mono-F-terminated Si(100)-(2×1) (one F bonded to each dimer atom), etch step (*Si)2SiF2 + Cl(g) → (*Si)SiClF2 + *Si• (Cl• breaking the Si-Si back bond; once the site has reacted with 1 F2), 1.18 nm² supercell
functional: r2SCAN+rVV10
remark: the path was followed in a higher electronic state
new silicon–chlorine bond length in the product: 2.03 angstrom

(0001) surface of β-Si<sub>3</sub>N<sub>4</sub> terminated by Cl (6.0 nm⁻²) and NH (6.0 nm⁻²), etch step (*N)2(*NH)SiCl + HCl(g) + H2O(g) → (*N)2SiCl2···*NH2 + H2O(g) (HCl adding across the Si-N back bond (to *NH), with H2O as the proton's relay), cell area 1.50 nm²
functional: r2SCAN+rVV10
interatomic distance between the newly bonded Si and Cl atoms in the product: 2.26 angstrom
interatomic distance between the newly bonded N and H atoms in the product: 1.03 angstrom

bare α-quartz SiO<sub>2</sub>(0001) closed by siloxane bridges, etch step (*O)2SiF2 + HCl(g) → (*O)SiClF2 + *OH (HCl breaking the Si-O back bond; once the site has reacted with 2 HF), cell area 1.44 nm²
functional: r2SCAN+rVV10
interatomic distance between the newly bonded Si and Cl atoms in the product: 2.00 angstrom
interatomic distance between the newly bonded O and H atoms in the product: 0.97 angstrom